DFT results

| Compound | Symmetry | System | Method | Remark | Result | experiment |
|---|---|---|---|---|---|---|
| Na2FeO3 | Cmc21 | - | PBEsol | - | largest local magnetic moment (spin contribution) 2.605 Bohr magnetons | - |
| Ba$_2$Zr$_2$Ni$_3$O$_8$ | I4/mmm | - | PBE | doubtful | largest local magnetic moment (spin contribution) 0.236 Bohr magnetons | - |
| O6RuSnSr2 | C2/m | +2% isotropic strain within the (100) plane | SCAN | - | largest local magnetic moment (spin contribution) 1.485 Bohr magnetons | - |
| Rh$_3$FeO$_6$ | Cmmm | - | PBE+U | - | largest local magnetic moment (spin contribution) 3.710 Bohr magnetons | - |
| barium manganite | R3m | ε$_{biax}$ = +4.5% in the (0001) plane, all other strains zero | optB88-vdW | - | largest local magnetic moment (spin contribution) 2.549 Bohr magnetons | unstrained BaMnO3 (hexagonal, P63/mmc): ordered moment 3 μB (for Mn, 1.8 K) |
| NaLa$_2$FeO$_6$ | R$\bar{3}$ | - | PBEsol | - | largest local magnetic moment (spin contribution) 2.311 Bohr magnetons | - |
| CaCrCl$_5$ | C2/c | in the ferromagnetic phase | r2SCAN+rVV10 | - | largest local magnetic moment (spin contribution) 2.849 Bohr magnetons | - |
| cubic perovskite SrVO$_3$ | - | in the ferromagnetic phase | r²SCAN | doubtful | largest local magnetic moment (spin contribution) 1.021 Bohr magnetons | - |
| BaFe2TiO6 | R3 | - | LDA | - | largest local magnetic moment (spin contribution) 3.487 Bohr magnetons | - |
| Ba$_2$NdPaO$_6$ | Fm$\bar{3}$m | - | PBEsol | - | largest local magnetic moment (spin contribution) 2.842 Bohr magnetons | - |
| Co$_2$RhNiP$_2$ | P$\bar{6}$2m | - | LDA | - | largest local magnetic moment (spin contribution) 0.085 Bohr magnetons | - |
| Zr$_4$Co$_2$In$_5$ | P2/m | - | PBE | - | largest local magnetic moment (spin contribution) 0.000 Bohr magnetons | - |
| Re$_2$O$_4$Cl$_5$ | P1 | +1.5% equibiaxial strain in (001) | r2SCAN+rVV10 | - | largest local magnetic moment (spin contribution) 0.783 Bohr magnetons; strain energy per atom 0.253 meV atom⁻¹; avg. in-plane stress (+ = tension) 0.272 GPa | - |
| Li$_3$MoF$_6$ | Fm$\bar{3}$m | external pressure of 15 GPa | rSCAN | - | largest local magnetic moment (spin contribution) 2.558 Bohr magnetons | - |
| Hf$_2$TiVO$_8$ | Cm | ε$_{biax}$ = +2% in the (100) plane, all other strains zero | PBEsol | - | largest local magnetic moment (spin contribution) 0.722 Bohr magnetons; strain energy per atom 12.08 meV atom⁻¹; avg. in-plane stress (+ = tension) 7.068 GPa | - |
| Cs$_2$MoNaF$_6$ | Fm$\bar{3}$m | - | HSE06 | - | largest local magnetic moment (spin contribution) 1.769 Bohr magnetons | - |
| Li2MnGe2 | Imma | - | PBE | - | largest local magnetic moment (spin contribution) 3.230 Bohr magnetons | - |
| manganese(II) orthosilicate | Fd$\bar{3}$m | - | LDA | not the ground state | largest local magnetic moment (spin contribution) 4.230 Bohr magnetons | Mn2SiO4 (tephroite, Pnma): ordered moment 4.33 μB (single crystal, for Mn, 20 K, M2 site, antiferromagnetic component, in applied magnetic field, polarized neutron diffraction) |
| rutile MnF2 | P42/mnm | +1.2% biaxial strain in the (001) plane | PBE+U | not the ground state | largest local magnetic moment (spin contribution) 4.510 Bohr magnetons | unstrained MnF2 (rutile, P42/mnm): ordered moment 5 μB (for Mn) |
| CdMnTe$_2$ | Cm | -1.5% [100] uniaxial strain | HSE06 | - | largest local magnetic moment (spin contribution) 4.420 Bohr magnetons | - |
| perovskite rubidium manganese trifluoride | Pm$\bar{3}$m | -4.5% equibiaxial strain in (001) | mBJ | - | largest local magnetic moment (spin contribution) 5.103 Bohr magnetons | - |
| V$_9$CrO$_{15}$F$_5$ | Amm2 | - | PBE+U | - | largest local magnetic moment (spin contribution) 3.020 Bohr magnetons | - |
| potassium tetrafluoronickelate | I4/mmm | - | revPBE+U | - | largest local magnetic moment (spin contribution) 1.849 Bohr magnetons | ordered moment 2 μB (K2NiF4 type, for Ni) |
| SrPbCrNbO$_6$ | F$\bar{4}$3m | - | PBEsol | - | largest local magnetic moment (spin contribution) 2.510 Bohr magnetons | - |